| formula | symmetry | method | remark | result |
|---|---|---|---|---|
| AuBNb | No. 189 | WC | doubtful: it includes the strain energy of another functional's geometry | formation energy from the elements 0.0 eV/atom |
| C5SiV4W2 | No. 156 | PET-OMat-S (machine-learned potential) | - | volume 10 Å³ per atom |